Relaxed structures from a DFT study of Mg on Al's site near the interface of amorphous Al2O3 on amorphous InGa3Zn2O8

They can include metastable forms and reference structures, such as a clean host or a free molecule. Learned potentials proposed many of the starting structures, and made any amorphous part.

A periodic cell (Al103Ga60In20MgO316Zn40, net moment 1 μB), relaxed in HSE06:
540
Lattice="11 11 0 -11 11 0 0 0 25.3497" pbc="T T T"
Ga -2.629 3.926 0.217
O -3.135 9.361 0.22
O 7.862 9.367 0.219
Ga -2.632 14.939 0.22
O 0.276 9.895 0.268
O 0.275 20.902 0.27
In 2.53 3.896 0.402
In 2.525 14.898 0.402
O -5.387 7.187 0.711
O 5.601 7.192 0.68
Zn -3.462 11.308 0.699
Zn 7.527 11.31 0.695
Zn -7.406 11.681 0.677
Zn 3.589 11.687 0.67
Ga -1.418 9.081 0.919
Ga -5.459 16.243 0.946
Ga -1.422 20.087 0.924
Ga 3.439 7.331 0.981
Ga 5.538 16.239 0.951
Ga 3.428 18.33 0.991
O -2.053 5.481 1.142
O 3.684 5.464 1.117
O -2.064 16.494 1.145
O 3.68 16.463 1.123
In -0.024 6.185 1.238
O 1.511 7.712 1.173
O -5.211 14.19 1.195
O 5.776 14.187 1.195
In -0.033 17.19 1.237
O 1.503 18.716 1.181
O -2.011 2.851 1.593
O -2.022 13.861 1.597
O 0.34 0.991 1.733
Zn -0.064 2.878 1.655
O -7.723 10.12 1.744
O 3.277 10.128 1.743
O 0.334 11.991 1.728
O -8.029 13.306 1.673
O 2.961 13.307 1.672
Zn -0.073 13.88 1.654
Zn -9.568 9.702 1.885
Zn 1.435 9.692 1.88
O -2.025 10.539 2.137
O 8.973 10.544 2.139
O -4.721 11.355 2.188
O 6.274 11.359 2.191
O 0.744 4.48 2.34
O -1.131 7.795 2.319
O 0.728 15.485 2.344
O -1.134 18.802 2.324
Ga -4.957 13.1 2.611
Ga 6.038 13.104 2.614
O 3.926 7.819 2.747
O -5.019 5.515 2.787
Zn -2.704 6.411 2.759
O -7.077 7.814 2.755
O -5.02 16.526 2.78
Zn -2.707 17.418 2.768
O -3.758 8 3.097
O 7.235 8.008 3.09
Ga -0.718 11.384 3.127
Ga 10.28 11.39 3.132
Zn -2.308 3.669 3.271
Ga -5.393 7.292 3.321
Ga 5.604 7.299 3.329
Zn -2.321 14.675 3.277
Ga -7.157 9.88 3.456
Ga 3.839 9.887 3.455
In -3.719 10.006 3.465
In 7.276 10.013 3.468
Ga -8.175 13.024 3.457
Ga 2.817 13.026 3.456
O 0.367 9.839 3.581
O 0.368 20.847 3.59
O 0.937 6.731 3.884
O -3.722 13.445 3.936
O -6.348 13.545 3.854
O 4.644 13.548 3.855
O 7.279 13.455 3.929
Zn -6.233 15.581 3.901
Zn 4.761 15.586 3.907
O 0.937 17.737 3.894
Ga -0.299 8.083 3.954
Ga -0.299 19.09 3.957
Ga 1.259 4.819 4.078
O -8.135 11.361 4.136
O 2.857 11.365 4.138
Ga 1.249 15.827 4.078
O -1.002 1.839 4.286
O -2.311 5.239 4.294
Zn 2.791 7.141 4.285
O -1.001 12.829 4.282
O -2.32 16.243 4.303
Zn 2.791 18.142 4.299
O -5.585 9.747 4.379
O 5.408 9.752 4.385
O 1.761 2.961 4.577
O 1.751 13.963 4.575
O 3.097 5.219 4.658
O 3.089 16.217 4.665
O -2.392 10.67 4.949
O 8.61 10.677 4.946
O -8.048 8.921 5.015
O 2.941 8.922 5.007
O -5.866 7.212 5.148
O 5.125 7.221 5.149
Zn -9.405 10.344 5.118
Zn 1.583 10.344 5.112
Ga -2.703 12.514 5.208
Ga 8.291 12.52 5.204
O -0.98 8.023 5.626
Ga -5.529 13.456 5.562
Ga 5.46 13.46 5.562
O -5.105 15.262 5.614
O 5.891 15.263 5.62
O -0.988 19.027 5.625
O 0.512 4.697 5.815
O 0.508 15.7 5.818
Zn -0.317 2.912 5.884
Zn -0.306 13.905 5.864
Ga -6.39 8.843 5.961
Ga 4.59 8.847 5.965
O -4.365 12.161 6.122
O 6.621 12.154 6.093
In -3.205 4.978 6.188
In -3.206 15.98 6.204
Zn 4.787 5.859 6.409
Zn 4.794 16.863 6.426
O -2.269 2.856 6.496
In 2.422 3.86 6.528
O -2.254 13.853 6.493
In 2.422 14.87 6.522
Zn -0.263 6.337 6.577
Zn -0.267 17.344 6.577
In -1.896 9.57 6.7
In 9.1 9.577 6.7
O 0.557 10.301 6.69
O -6.962 13.447 6.735
O 4.031 13.451 6.738
O 0.576 21.3 6.7
O -6.462 10.431 6.979
O 4.517 10.441 6.981
O -3.913 9.168 7.228
O 7.078 9.181 7.228
O -1.833 5.73 7.449
Ga -4.698 10.812 7.384
Ga 6.288 10.822 7.36
O 0.944 2.485 7.461
O 1.311 7.072 7.469
O 0.949 13.472 7.45
O -1.826 16.727 7.462
O 1.313 18.07 7.469
O -4.705 17.013 7.646
O 3.609 5.095 7.728
O -4.699 6.001 7.663
O 3.605 16.095 7.737
O -6.781 8.038 7.775
O 4.201 8.047 7.775
Ga 0.84 8.759 7.776
Zn -9.529 11.613 7.78
Zn 1.485 11.594 7.777
Ga 0.849 19.76 7.783
O -2.156 11.254 8.087
O 8.861 11.261 8.081
Ga -6.569 12.917 8.443
Ga 4.43 12.927 8.446
O -0.899 8.851 8.479
In -2.973 13.211 8.472
In 8.039 13.217 8.488
O -0.899 19.842 8.46
Zn 2.844 6.689 8.707
Ga -7.145 9.779 8.656
Ga 3.848 9.784 8.659
O -4.886 12.162 8.7
O 6.115 12.172 8.679
Zn 2.862 17.71 8.691
In -4.823 7.821 8.78
In 6.157 7.824 8.77
O -8.964 9.506 8.92
O 2.021 9.551 8.889
O -7.856 11.721 8.864
O 3.142 11.746 8.894
Ga -5.56 15.833 8.937
Ga 5.453 15.834 8.96
O -3.878 3.988 9.099
O -3.884 14.989 9.051
Zn -2.223 5.132 9.218
Ga 0.356 13.743 9.219
Zn -2.228 16.119 9.226
Ga 0.384 2.757 9.257
O -1.35 3.228 9.513
O -1.368 14.211 9.522
O -5.523 9.699 9.616
O 5.462 9.701 9.622
O -6.508 14.3 9.639
O 0.26 0.875 9.691
O 0.242 11.878 9.7
O 4.481 14.305 9.652
O 1.64 3.987 9.807
Ga -1.415 10.934 9.786
Ga 9.594 10.952 9.788
O 1.597 14.962 9.835
Ga -1.499 7.903 9.928
Ga -1.524 18.912 9.904
O -6.135 6.299 9.975
O 4.86 6.297 9.961
O -3.223 7.317 9.984
O -3.24 18.32 9.968
O -0.946 6.218 10.364
Zn -9.07 11.045 10.367
Zn 1.912 11.063 10.37
O -0.961 17.238 10.366
Zn 6.294 11.244 10.539
O 8.213 12.024 10.549
O 2.082 6.91 10.622
Zn -4.726 11.239 10.572
O -2.791 11.999 10.571
O 2.094 17.928 10.625
Ga 3.087 3.357 10.822
Ga 3.071 14.356 10.823
O -1.206 9.477 10.991
O -1.214 20.475 10.973
In 0.72 5.365 11.211
In 0.727 16.425 11.159
O -7.998 9.802 11.339
O 2.944 9.795 11.334
O -8.526 12.744 11.483
O 2.427 12.773 11.532
In -1.808 2.606 11.652
In -1.874 13.579 11.667
Zn -3.157 17.305 11.737
Zn -3.106 6.308 11.763
Ga 4.449 6.36 11.762
Ga 4.466 17.359 11.776
Ga 2.176 8.263 11.892
Ga 2.216 19.288 11.898
O 0.106 3.387 11.956
O 3.589 4.661 12.043
O 5.287 12.004 12.029
O -0.042 14.546 11.983
O 3.557 15.669 12.04
O -5.674 12.017 12.089
O -2.726 4.448 12.203
O -2.803 15.443 12.159
O -4.892 6.879 12.433
O 6.085 6.9 12.42
Zn 3.669 11.118 12.526
Zn -7.368 11.209 12.524
O -0.726 1.057 12.792
Ga 1.05 1.655 12.77
O -0.688 12.099 12.848
Ga 1.093 12.559 12.84
Ga -1.13 20.085 12.819
Ga -1.131 9.12 12.85
O -2.496 18.842 12.95
O 3.513 7.483 12.958
O -2.48 7.852 12.969
O 0.65 8.406 13.031
O 3.511 18.46 12.978
O 0.638 19.316 12.99
O 0.576 5.746 13.22
O 0.617 16.641 13.277
Ga -4.799 12.85 13.428
Ga 6.125 12.84 13.38
Ga -4.237 8.238 13.544
Ga 6.753 8.24 13.538
O -9.082 11.082 13.477
O 1.997 11.097 13.546
O 7.963 13.058 13.548
O -2.957 13.104 13.627
O -5.002 14.656 13.726
O 5.966 14.657 13.664
Al 0.054 15.052 13.694
Al -3.234 4.036 13.834
Zn 4.109 4.116 13.783
O -4.399 10.028 13.8
O 6.561 10.038 13.776
Al -3.172 15.086 13.849
Zn 4.087 15.147 13.781
Mg 0.185 4.051 13.917
O 1.599 2.779 14.059
O 1.3 13.872 14.079
Al 0.704 7.084 14.265
Al 0.707 18.049 14.269
O -1.283 10.029 14.445
O 9.685 10.005 14.406
Ga 9.301 11.883 14.435
Ga -1.536 11.949 14.597
O -1.447 15.024 14.609
O -1.581 3.846 14.743
O -3.456 5.584 14.797
Al -7.253 7.499 14.821
Al 3.767 7.521 14.786
O -3.475 16.614 14.801
O 4.237 5.728 15.015
O 4.224 16.711 15.023
O -5.196 7.605 15.095
O 5.801 7.627 15.099
O -7.636 9.306 15.08
O 3.41 9.313 15.097
Al -8.994 10.503 15.105
O -5.427 12.354 15.149
O 5.486 12.357 15.1
O 2.119 6.83 15.246
Al 2.043 10.483 15.171
Al -4.475 10.832 15.333
Al 6.45 10.842 15.31
O 2.101 17.783 15.257
O -0.655 18.292 15.325
O -0.656 7.277 15.36
O 3.309 14.44 15.513
O 3.435 3.467 15.599
Al -5.098 5.79 15.611
Al -5.088 16.809 15.635
O -0.645 2.003 15.651
Al 1.784 2.611 15.805
Al -2.228 6.511 15.781
Al -2.216 17.51 15.758
Al 2.625 5.204 15.895
Al -1.022 9.002 15.946
O -2.891 11.372 15.933
O 8.036 11.39 15.894
O -0.426 12.912 15.9
Al 1.475 13.522 15.856
Al 2.569 16.135 15.896
Al -1.022 20.005 15.918
O 0.992 4.289 16.04
O 0.705 9.666 16.046
O 0.684 20.701 16.034
O -2.712 8.227 16.115
O -8.668 11.952 16.06
O 2.327 11.977 16.055
O 0.88 15.287 16.126
O -2.694 19.241 16.107
Al -6.075 13.7 16.208
Al 4.804 13.694 16.171
Al -1.103 14.581 16.404
Al -1.282 3.529 16.506
O -5.235 9.803 16.517
O 5.77 9.809 16.528
O 5.848 15.125 16.463
O -5.1 15.155 16.508
Al -4.396 8.212 16.749
Al -6.907 9.376 16.708
Al 4.109 9.36 16.746
Al 6.634 8.233 16.759
O -1.932 16.192 16.938
O -1.991 5.173 16.969
O -6.892 7.663 16.992
O 4.131 7.657 17.035
O -2.824 13.878 16.967
O 8.084 13.861 17.086
O -4.262 6.364 17.18
O -4.221 17.398 17.175
Al -3.683 4.437 17.414
Al -3.583 15.434 17.376
Al -2.929 12.218 17.493
Al 8.022 12.172 17.495
O 2.718 5.352 17.64
O 2.942 10.205 17.628
O 2.716 16.325 17.631
O -8.04 10.198 17.654
O -6.578 12.938 17.677
O 4.405 12.942 17.672
O 1.652 2.545 17.788
Al 1.196 9.63 17.779
O 1.637 13.541 17.817
Al 1.204 20.634 17.765
Al -8.212 12.017 17.934
Al 2.769 12.031 17.928
O -0.722 9.118 18.113
O -0.703 20.125 18.121
O -0.594 3.442 18.198
Al 1.275 4.369 18.211
Al 2.967 7.015 18.178
O 1.491 7.967 18.241
O -0.598 14.474 18.23
Al 1.265 15.355 18.246
Al 2.961 17.999 18.155
O 1.496 18.969 18.217
O -4.358 11.615 18.339
O 6.618 11.584 18.361
O 9.497 11.816 18.421
O 0.184 5.736 18.535
O -4.086 8.532 18.472
O 6.937 8.544 18.488
O -1.536 11.825 18.502
Al 0.061 1.815 18.599
O -9.998 11.216 18.61
O 0.979 11.208 18.606
Al 0.025 12.817 18.567
O 0.217 16.751 18.581
Al -0.154 7.439 18.95
Al -3.647 17.845 18.946
Al -1.455 5.085 18.971
Al -3.668 6.846 18.958
Al -1.426 16.075 18.966
Al -0.145 18.45 18.955
O -3.418 4.811 19.118
O -1.92 6.881 19.095
O -3.388 15.801 19.093
O -1.903 17.88 19.091
Al 5.23 12.538 19.224
Al -5.753 12.553 19.226
Al 9.582 10.266 19.338
Al 6.471 10.042 19.45
Al -4.525 10.065 19.396
Al -1.438 10.255 19.35
O 4.792 9.363 19.633
O -6.178 9.366 19.665
O -7.494 11.936 19.68
O 3.497 11.925 19.672
O 3.561 6.827 19.803
O 3.553 17.827 19.787
O 1.948 4.28 20.03
O 1.958 15.266 20.04
O 6.058 6.449 20.099
O -4.958 6.451 20.111
O -4.929 13.918 20.133
O 6.052 13.913 20.133
O -2.936 10.068 20.221
O 8.091 10.13 20.221
O 0.582 1.898 20.291
O 0.563 12.893 20.279
Al -9.9 11.147 20.5
Al 1.073 11.149 20.491
Al -4.759 15.707 20.525
Al 6.218 15.706 20.545
Al 5 7.846 20.629
O -8.793 9.742 20.602
O 2.183 9.738 20.593
O -5.17 11.473 20.633
O 5.813 11.466 20.648
O -1.12 4.701 20.677
O 0.293 7.474 20.666
Al -6.002 7.846 20.653
Al -7.122 10.472 20.689
Al 3.857 10.458 20.684
O -1.119 15.715 20.686
O 0.293 18.504 20.674
Al 3.029 5.495 20.8
O -0.47 10.319 20.786
Al 3.022 16.497 20.795
O -0.453 21.34 20.78
Al 1.419 3.072 21.228
Al 1.399 14.061 21.225
O 4.453 4.593 21.37
O 4.447 15.601 21.382
Al 0.153 5.82 21.54
Al 1.826 8.146 21.53
O 6.367 8.659 21.518
Al -4.325 12.831 21.485
Al 6.666 12.827 21.485
Al 0.145 16.835 21.533
Al 1.828 19.148 21.537
O -4.653 8.6 21.614
O 1.913 6.257 21.93
O -7.313 8.216 21.898
O 3.695 8.241 21.884
Al -3.292 9.577 21.891
Al 7.729 9.611 21.881
O 1.902 17.254 21.922
O -3.732 4.887 22.04
O -2.652 13.353 21.981
O 8.34 13.362 21.973
O -3.722 15.882 22.032
Al -2.045 4.23 22.145
Al -2.034 15.225 22.148
O -8.224 13.457 22.245
O 2.764 13.455 22.244
O -9.885 11.389 22.291
O 1.099 11.384 22.286
O 0.527 4.009 22.391
O 0.512 14.998 22.393
O -6.985 10.947 22.485
O 3.999 10.947 22.482
Al -0.282 10.169 22.598
Al -0.273 21.181 22.597
O -1.811 9.054 22.721
Al -6.775 14.393 22.652
Al 4.212 14.389 22.653
O -1.803 20.07 22.717
O -1.129 6.032 22.762
O -5.284 13.461 22.843
O 5.706 13.46 22.843
O -1.118 17.048 22.767
O -3.795 11.102 22.853
O 7.209 11.118 22.852
O 0.901 8.811 23.033
Al -8.42 11.836 23.047
Al 2.565 11.834 23.04
O 0.904 19.821 23.039
Al -4.35 5.774 23.45
O -5.917 6.401 23.431
O 5.095 6.416 23.38
Al -4.342 16.777 23.436
Al -1.669 7.471 23.545
Al -6.706 7.92 23.494
Al 4.292 7.925 23.48
Al -5.526 10.812 23.521
Al 5.469 10.825 23.505
Al -2.47 12.36 23.464
Al 8.536 12.382 23.464
Al -1.664 18.485 23.541
O -1.669 3.769 23.934
O -0.971 11.476 23.875
O 10.034 11.49 23.869
O -1.674 14.789 23.942
O -3.339 7.113 24.035
O -3.34 18.126 24.015
Al 0.096 3.975 24.061
O -5.536 9.153 24.147
O 5.478 9.156 24.107
Al 0.092 14.979 24.064
O -6.889 14.487 24.411
O 4.103 14.483 24.412
O 2.966 8.03 24.634
O 2.962 19.028 24.644
O -8.84 11.566 24.699
O 2.153 11.566 24.695
O -4.304 4.588 24.831
Al 1.128 8.386 24.776
Al -5.232 13.596 24.764
Al 5.763 13.598 24.765
O -4.306 15.599 24.825
Al 1.127 19.392 24.782
O -5.822 11.867 24.901
O 5.179 11.865 24.899
O -3.413 12.914 24.864
O 7.584 12.921 24.865
O 0.972 5.155 25.011
O -0.657 7.701 24.985
Al 6.654 8.201 25.042
O 0.969 16.157 25.015
O -0.662 18.712 24.99
O 0.57 2.601 25.062
Al -4.346 8.193 25.058
O 0.559 13.601 25.064
Al 0.446 0.758 25.216
Al 0.441 11.756 25.215
